The etch step (*O)Si(OH)3 + H2O(g) + H2O(g) → *OH + H2O(g) + Si(OH)4(g) (H2O breaking the last Si-O back bond, with a second H2O as the proton's relay; once the site has reacted with 1 H2O) on amorphous SiO$_{2}$ surface with an OH density of 4.1 nm⁻² (at a site where one Si atom starts bonded to O at 1.61, O at 1.62, O at 1.63, O at 1.64 Å, 1.45 nm² cell) was studied in transition-state theory on RPBE//r2SCAN+rVV10 (remark: r2SCAN+rVV10 missed its lab check on barriers; a higher saddle may lie on the way; one patch of a glass that a learned potential made; one site of one small amorphous model; the surface is metastable, as it has a lower form), where its log10 of the unimolecular rate constant in s⁻¹ at 25 °C, adsorbed state to transition state equals -23.3 and its log10 of the unimolecular rate constant in s⁻¹ at 250 °C, adsorbed state to transition state equals -8.4.